formula & space group & method & result \\
\hline
AuK5Sb2 & R-3m, no. 166 & DFT-PBE & a-axis lattice constant 5.973 Å; cell parameter along the c axis 29.03 Å; density ρ 3.532 g cm⁻³; mean NN distance 3.251 Å; minimum nearest-neighbour distance 2.677 Å \\
InAlPAs & Pm, no. 6 & PET-OMat-S (machine-learned potential) & Voigt–Reuss–Hill shear modulus 34.51 GPa; polycrystalline Young's modulus (Hill) 87.61 GPa; In2PAs–Al2PAs mixing energy (Pmn21 endmembers as reference) 12.74 meV per atom \\